Computed values

ZrNb3C3 in R3m, (11-20) surface plane, t_film = 7.9 Å by HISS -> average DOS within approximately ±0.2 eV of the Fermi level 0.458 states/eV per atom